alpha-Al2O3 [R-3c, rhombohedral], Rh interstitial defect, lowest-energy structure taken separately for each charge
functional: r2SCAN meta-GGA
remark: not checked against measurements
relaxation volume ΔV_rel of the +2 charge state, Fermi energy at the valence band edge: 17.1 Å³
relaxation volume for q = +2, E_F at the CBM: 33.1 Å³

rutile GeO2 [P42/mnm, tetragonal], Ag interstitial defect, lowest-energy state along the hop path
functional: GGA-PBEsol
remark: a rival form or path lies close; not checked against measurements
relaxation volume ΔV_rel of the +1 charge state, Fermi energy at the valence band edge: 20.6 Å³
relaxation volume for q = +1, E_F at the CBM: 28.8 Å³